formula & symmetry & functional & ΔE vs. competing phases [meV atom⁻¹] & electronic density of states at the Fermi level N(E_F) [per eV per atom] \\
\hline
NpGe3 & P4/mmm & DFT-r2SCAN & 22 & 0.61 \\